Simulation summary

At the DFT-LDA level, Sb substituting for Se in CuAlSeTe (space group I212121) (1 in 8) shows a theoretical widest gap near the Fermi level of 0.626 eV and a theoretical gap between filled and empty levels of 0.000 eV.

According to DFT-LDA, Mo6 V1 (0001) (space group R-3m, #166) (t_film = 18.8 Å) has a work function of 3.93 eV.

At the optB88-vdW level, C7 Nb2 S1 Ta8 (space group Cm, #8) (near configuration) shows a density of states within about 0.4 eV of the Fermi level of 0.361 states/eV per atom.

According to r2SCAN+SOC, the point defect Cd_Sn (site 5 of 5) in Nb1 Ni5 Sn5 Zr4 (space group R3m, #160) (1 out of 15) (remark: doubtful: it includes the strain energy of another functional's geometry) has a substitution energy of 1.45 eV.

At the MS0 level, β-TeO3 (10-10) (t_film = 7.2 Å) shows an ionization potential of 8.50 eV.

At the HISS level, Co1 Ga4 La1 Rh2 (space group R-3m, #166) shows a density of states within about 0.2 eV of the Fermi level of 0.274 states/eV per atom.

At the hybrid DFT (HSE06) level, Se substituting for Br in H4CoO2Br2 (space group C2/m) (1 in 6) (remark: doubtful) shows a theoretical widest gap near the Fermi level of 1.583 eV.

At the HLE16 level, Bi1 Mn1 O4 (1 1 0) (space group I4_1/amd, #141) (t_film = 5.1 Å) shows a largest spin moment on one atom of 2.450 μB.

According to r2SCAN+SOC, Cs1 H5 K4 (1 1 0) (space group C2/m, #12) (t_film = 11.5 Å) has an ionization potential of 3.46 eV.

At the DFT (PBEsol) level, Y2 Zn3 Zr1 (10-10) (space group P-3m1, #164) (t_film = 4.2 Å) shows a work function of 3.17 eV.

According to r2SCAN+rVV10, Al1 Sc2 Si2 (1 0 0) (space group P4/mbm, #127) (t_film = 9.8 Å) (remark: doubtful: it includes the strain energy of another functional's geometry) has a surface energy of 1.72 J/m².

At the DFT (r2SCAN) level, AgLiCdSiS4 (space group I-4) shows a lattice constant a of 5.514 Å, a lattice constant c of 11.22 Å, a density of 3.735 g/cm³, a mean distance to the nearest neighbour of 2.274 Å and a mean distance from S to its 4 nearest neighbours of 2.413 Å.

According to hybrid DFT (HSE06), the point defect Bi_Sb (4-fold site) in Ge1 Ni4 Sb3 Y2 (space group P-4m2, #115) (1 out of 12) has a density of states within about 0.4 eV of the Fermi level of 0.357 states/eV per atom.

At the DFT (r2SCAN) level, Al2 C2 Cr1 Nb3 (11-20) (space group P3m1, #156) (t_film = 7.6 Å) (remark: doubtful) shows a surface energy of 2.49 J/m².

According to vdW-DF2, the point defect S_Se⁰ (site 5 of 5) in Hf2 S1 Se5 Ta1 (space group P3m1, #156) (36-atom host supercell, chemical potentials taken from the elemental phases) (remark: doubtful: it includes the strain energy of another functional's geometry) has a formation energy of -0.85 eV.

At the DFT (r2SCAN) level, the point defect Mn_Co in Co1 Rh1 Sn1 Zn1 (space group F-43m, #216) (12.5% Mn doping) (remark: doubtful) shows a net spin moment of the cell of 11.72 μB.